Simulation summary

According to HSE06, PtRhNiAl₃ (P4mm) (+1.2% uniaxial strain along [110]) has a calculated bandgap energy of 0.00 eV.
According to PBEsol, In₅BP₆ (C2/m) (at 15 GPa) has an a-axis lattice constant of 18.57 angstrom, a length of lattice vector b of 3.594 angstrom, a cell length c of 6.324 angstrom, a mass per unit volume of 6.453 g cm⁻³, an average nearest-neighbor distance of 2.358 angstrom and a d_min(In–first shell) of 2.524 angstrom.
At the vdW-DF2 level, CrSiO₃ (Pmma) (spins parallel) shows a magnetic moment per atom of 0.80 μ_B/atom.
According to LDA, W₅Ir (Cmmm) has an average DOS within approximately ±0.2 eV of the Fermi level of 1.001 states/eV per atom.